Simulation summary

[r²SCAN] Sc₂Mg₈Ag (P4/mmm, tetragonal): bulk modulus = 46 GPa
[r²SCAN+rVV10] C9H12Cl2N4 (P-1): bulk modulus = 14 GPa
[r²SCAN] Ni₃Rh₃Ga₂ (Pmmm, orthorhombic): bulk modulus = 209 GPa
[r²SCAN] YScAs (P4/nmm, tetragonal): bulk modulus = 83 GPa
[r²SCAN+rVV10] C₅H₁₄AsF₃O₂P₂ (P1̄, triclinic): bulk modulus = 16 GPa
[r²SCAN] MgFe₄Sn₆ (I4̄2m, tetragonal): bulk modulus = 72 GPa
[r²SCAN] Ni₅Al₂Si (Pbam, orthorhombic): bulk modulus = 198 GPa
[r²SCAN] Fe₂IrGe (F4̄3m, cubic): bulk modulus = 205 GPa
[r²SCAN+rVV10] SbH₃SO₄F₆ (P1̄, triclinic): bulk modulus = 15 GPa
[r²SCAN+rVV10] Sr6Au2Ga (Fmmm): bulk modulus = 25 GPa
[r²SCAN] VZn₆ (Fm3̄m, cubic): bulk modulus = 91 GPa
[r²SCAN+rVV10] CuPO₃F·2H₂O (P2₁/c, monoclinic): bulk modulus = 34 GPa